When interstitial B (B_i) diffusion in hexagonal lanthana (path: the lowest for long-range travel within one plane, charge -1) is calculated with DFT-r2SCAN (remark: a change of spin could lower the barrier; a rival form or path lies close; the supercell may bias an open shell's anisotropy; not checked against measurements), the dE_m/dε for in-plane biaxial strain, (001) plane (ε > 0 in tension) is -4 meV/%, the min. dE_m/dε over orientations (uniaxial stress ∥ [100], tensile ε > 0) is -54 meV/% and the upper limit over orientations of the slope of hopping barrier versus tensile strain, uniaxial loading along [100] is 52 meV/%.
When interstitial Cr (Cr_i) diffusion in HfO2 (hafnia) (Pca21, #29) (path: the lowest for long-range travel along one line, charge 0) is calculated with DFT-PBEsol (remark: a change of spin could lower the barrier; the supercell may bias an open shell's anisotropy; not checked against measurements), the dE_m/dε for in-plane biaxial strain, (001) plane (ε > 0 in tension) is -127 meV/% and the dE_m/dε (uniaxial stress ∥ [100], tensile ε > 0) is -51 meV/%.
When interstitial Cr (Cr_i) diffusion in rhombohedral perovskite LAO (path: the lowest for long-range travel, charge +2) is calculated with DFT-PBEsol (remark: rough, as the host's stress is far from linear; a rival form or path lies close; the supercell may bias an open shell's anisotropy; not checked against measurements), the dE_m/dε for in-plane biaxial strain, (001) plane (ε > 0 in tension) is -252 meV/%, the min. dE_m/dε over orientations (uniaxial stress ∥ [100], tensile ε > 0) is -375 meV/% and the upper limit over orientations of the slope of hopping barrier versus tensile strain, uniaxial loading along [100] is 139 meV/%.
When interstitial Ta (Ta_i) diffusion in CaF2 (calcium fluoride) (Fm-3m, #225) (path: the lowest for long-range travel, charge +2) is calculated with DFT-HSE06 (remark: the supercell may bias an open shell's anisotropy; not checked against measurements), the lowest slope of migration energy vs. tensile biaxial strain in the (001) plane among hop orientations is -160 meV/%, the rate of change of the diffusion barrier with equibiaxial tensile strain in the (001) plane, highest value over orientations is -58 meV/%, the min. dE_m/dε over orientations (uniaxial stress ∥ [110], tensile ε > 0) is -72 meV/% and the upper limit over orientations of the slope of hopping barrier versus tensile strain, uniaxial loading along [110] is 30 meV/%.